Calculated properties

bare Mo(110), reaction MoF6 → MoF4* + F* + F* at a full inhibitor layer of butanethiol (bound by BuSH → C4H9S* + ½ H2; 5.9 per nm²), less one molecule per cell,, 1.54 nm² cell by r2SCAN+rVV10 (remark: not checked against measurements; the inhibitors move aside, over an unknown barrier) => reaction energy (from the separated reactants to the adsorbed products) -3.77 eV
pristine (100) surface of TiN, reaction [C6H6N]* + ZnEt2 → Et* + [C6H6N]ZnEt (ZnEt2 = diethylzinc) at a full inhibitor layer of aniline (bound by aniline → C6H6N* + ½ H2; 4.5 per nm²), surface cell area 1.78 nm² by rev-vdW-DF2//r2SCAN+rVV10 (remark: not checked against measurements) => reaction energy (from the separated reactants to the adsorbed products) 1.84 eV, reaction energy (from the separated reactants to the separated products) 1.79 eV
hydroxylated rutile SnO2(110) surface, terminal OH density 4.7 nm⁻² and bridging OH density 4.7 nm⁻², reaction O-[C3H9Si]* + HfCl4 → O-HfCl3* + [C3H9Si]Cl at a full inhibitor layer of (dimethylamino)trimethylsilane (bound by SiMe3(NMe2) + H* → SiC3H9* + C2H7N; 2.3 per nm²), less one molecule per cell,, surface cell area 1.29 nm² by HSE06-D3(BJ)//r2SCAN+rVV10 (remark: not checked against measurements; sensitive to the slab's thickness) => reaction energy (from the separated reactants to the adsorbed products) -1.13 eV, reaction energy (from the separated reactants to the separated products) -0.73 eV
Si0.5Ge0.5(100) surface in which each Si–Ge dimer has OH on Si and H on Ge, with the OH alternating between the two sides of the row, reaction Ge-H* + MoOCl4 → Ge-Cl* + MoHOCl3, surface cell area 1.22 nm² by optB88-vdW//r2SCAN+rVV10 (remark: not checked against measurements; one random arrangement of the alloy) => reaction energy (from the separated reactants to the adsorbed products) -1.06 eV, reaction energy (from the separated reactants to the separated products) -0.28 eV, desorption energy of the gaseous product 0.78 eV
hydroxylated monoclinic ZrO2(-111), with 4.5 bridging OH per nm², carrying the product of O-H* + Ru(EtCp)(dmpd) → O-Ru(EtCp)* + Hdmpd, reaction Ru(EtCp)* + H2 → RuH(EtCp)* + H* (with that H on an atom that held the fragment), surface cell area 1.33 nm² by rev-vdW-DF2//r2SCAN+rVV10 (remark: not checked against measurements; the reference surface relaxed to a lower form; the surface rearranged as it relaxed) => reaction energy (from the separated reactants to the adsorbed products) -0.58 eV
amorphous InGaZnO4 with 6.9 OH/nm², reaction HfCp(NMe2)3 → Hf(C5H5)(NMe2)2* + NMe2* (with further changes of bonds; HfCp(NMe2)3 = (cyclopentadienyl)tris(dimethylamido)hafnium), surface cell area 1.16 nm² by r2SCAN+rVV10 (remark: not checked against measurements; one patch of a glass that a learned potential made; other bonds change too; the slab has a lower form) => reaction energy (from the separated reactants to the adsorbed products) -1.42 eV
HfO2 (amorphous, bare surface), reaction Ru(tmm)(CO)3 → Ru(tmm)(CO)2* + CO (Ru(tmm)(CO)3 = tricarbonyl(trimethylenemethane)ruthenium) at a full inhibitor layer of butanethiol (bound by BuSH → C4H9S* + H*; 0.8 per nm²), surface cell area 1.19 nm² by rev-vdW-DF2//r2SCAN+rVV10 (remark: not checked against measurements; one patch of a glass that a learned potential made) => reaction energy (from the separated reactants to the adsorbed products) 0.44 eV, reaction energy (from the separated reactants to the separated products) 0.80 eV
wurtzite CoO(0001) with 5.7 bridging OH per nm² (a model of cobalt's native oxide), reaction O-H* + MoO2Cl2 → O-MoO2Cl* + HCl at a full inhibitor layer of acetylacetone (enol) (bound by Hacac + OH* → C5H7O2* + H2O; 2.8 per nm²), 1.40 nm² cell by r2SCAN+rVV10 (remark: not checked against measurements) => reaction energy (from the separated reactants to the separated products) -0.93 eV
W(110) with a (2×1) overlayer of 0.5 ML O in threefold hollow sites, reaction Ru(tmm)(CO)3 → Ru(CO)3* + tmm* (Ru(tmm)(CO)3 = tricarbonyl(trimethylenemethane)ruthenium), surface cell area 1.13 nm² by RPBE//r2SCAN+rVV10 (remark: not checked against measurements) => reaction energy (from the separated reactants to the adsorbed products, with the surface annealed) 0.28 eV
bare Ru(0001), reaction [C4H9S]* + TaCl5 → Cl* + [C4H9S]TaCl4 at a full inhibitor layer of butanethiol (bound by BuSH → C4H9S* + ½ H2; 5.7 per nm²), 1.57 nm² cell by r2SCAN+rVV10 (remark: not checked against measurements) => reaction energy (from the separated reactants to the separated products) 1.96 eV
(110) face of silicon in which every outermost atom carries one hydrogen atom, reaction Si-H* + MoCl5 → Si-MoCl4* + HCl, surface cell area 1.25 nm² by HSE06-D3(BJ)//r2SCAN+rVV10 (remark: not checked against measurements) => reaction energy (from the separated reactants to the adsorbed products) 0.11 eV, reaction energy (from the separated reactants to the separated products) 0.32 eV, reaction energy (from the separated reactants to the separated products, with the surface annealed) 0.04 eV, desorption energy of the gaseous product 0.21 eV
amorphous MoO3 with 4.1 OH per nm² (a model of molybdenum's native oxide), reaction [C5H4N]H* + MoO2Cl2 → [C5H4N]MoO2Cl* + HCl at a full inhibitor layer of pyridine (bound by pyridine → C5H4N* + H*; 2.0 per nm²), 1.46 nm² cell by rev-vdW-DF2//r2SCAN+rVV10 (remark: not checked against measurements; a structure isn't fully relaxed; one patch of a glass that a learned potential made) => reaction energy (from the separated reactants to the separated products) -0.56 eV